Calculated properties

CO adsorbed on the Mo(110) surface precovered with 10.7 × 10^14 O atoms/cm², 1.12 nm² cell
functional: r2SCAN+rVV10//rev-vdW-DF2
remark: the same calculation in rev-vdW-DF2 missed its lab check on clean surfaces; the layer has a lower arrangement that the search missed
adsorption energy (negative if bound): -1.77 eV
change in adsorption energy from the clean surface (positive if weaker): 0.40 eV